PBEsol gives a single Cu adatom on Cu(100) with 3% in-plane biaxial tension (remark: not checked against measurements) an adatom migration barrier for hopping in the most favourable direction of 0.695 eV and an exchange diffusion barrier with a surface atom of 0.613 eV.

PBEsol on HSE06 geometries gives the complex formed by F incorporated on the O sublattice and an Al vacancy defect (F_O–Vac_Al) in α-Al2O3 (charge -1, spin 1/2, about C1 symmetry, nucleus: Al with 6 O at 1.82 to 2.01 Å, 1.87 Å from the atom with the most spin) an e²qQ/h of ²⁷Al of -2.06 MHz and an atomic spin population (Voronoi partitioning) of -0.003 electrons.

RPBE predicts that Cu substituting for Al at the Σ3 (112)[1-10] symmetric tilt grain boundary in L12 Al3Sc (0.61 solute atoms per nm²) (remark: not checked against measurements; the solute's site lies off the boundary plane) has an energy of segregation from the same kind of site in bulk Al3Sc to the most stable site (negative if bound) of 0.02 eV.

r2SCAN+rVV10 gives a 4-layer stack of WSe2 in AbA CaC AbA BcB stacking (sites lettered from the bottom, anions in capitals) a lattice parameter fixed to that of the isolated monolayer of 3.303 Å, a potential step (top vacuum minus bottom vacuum) of -48.1 mV and a perpendicular 2D polarization P⊥ (positive from bottom to top) of -0.426 pC/m.